First-principles data

m-ZrO2, Cl_{O}–N_{O} center, charge +1, spin 1/2, on the O site with 3 Zr at a mean 2.09 Å and the O site with 3 Zr at a mean 2.09 Å, about C1 symmetry, nucleus: Zr with 5 O at 2.04 to 2.24 Å, 1 N at 2.16 Å and 1 Cl at 2.63 Å, 2.16 Å from the atom with the most spin by PBEsol on HSE06 geometries (remark: this charge is never the stable one; the isotropic part is numerically unsure by about 3 MHz; the isotropic part lacks core polarization) -> isotropic ⁹¹Zr HFCC 11.6 MHz
ordered Hf0.5Zr0.5O2 (space group No. 7), Sc_{Hf}–v_{O} center, polar orthorhombic phase, Hf and Zr in alternate (001) planes, charge 0, spin 1/2, on the O site with 2 Hf and 1 Zr at a mean 2.11 Å, about C1 symmetry, nucleus: Zr with 6 O at 2.02 to 2.22 Å, with the most spin by PBEsol on HSE06 geometries (remark: the isotropic part is numerically unsure by about 3 MHz; the isotropic part lacks core polarization) -> isotropic ⁹¹Zr HFCC -73.7 MHz